Simulation summary

[transition-state theory on PBEsol] isolated W_ad on Cu(111) with a 1/4 ML S adlayer (remark: not checked against measurements; the added element's arrangement is assumed; the prefactor is assumed, and may be tenfold off): hopping rate per path in the easiest direction at 25 °C = 1.7e-18 s⁻¹, hopping rate per path in the easiest direction at 100 °C = 3e-12 s⁻¹, hopping rate per path in the easiest direction at 250 °C = 4.2e-05 s⁻¹, hopping rate per path in the easiest direction at 400 °C = 0.41 s⁻¹
[transition-state theory on PBEsol with r2SCAN+rVV10's prefactor] Cu/Ru(0001) (single adatom) (remark: the same calculation in r2SCAN+rVV10 missed its lab check on barriers; only a scale, as the barrier is under 3 kT): hopping rate per path in the easiest direction at 250 °C = 1.2e+11 s⁻¹, hopping rate per path in the easiest direction at 400 °C = 2.2e+11 s⁻¹
[transition-state theory on r2SCAN+rVV10] a single Cu adatom on W(110) with Pb in a quarter of its top layer (remark: not checked against measurements; the added element's arrangement is assumed): hopping rate per path in the easiest direction at 25 °C = 0.0071 s⁻¹, hopping rate per path in the easiest direction at 100 °C = 7.5 s⁻¹, hopping rate per path in the easiest direction at 250 °C = 21000 s⁻¹, hopping rate per path in the easiest direction at 400 °C = 1.7e+06 s⁻¹
[transition-state theory on RPBE with r2SCAN+rVV10's prefactor] In/Mo(110) (single adatom) (remark: the same calculation in r2SCAN+rVV10 missed its lab check on barriers): hopping rate per path in the easiest direction at 25 °C = 7.7e+08 s⁻¹, hopping rate per path in the easiest direction at 100 °C = 3.7e+09 s⁻¹, hopping rate per path in the easiest direction at 250 °C = 2.2e+10 s⁻¹, hopping rate per path in the easiest direction at 400 °C = 5.8e+10 s⁻¹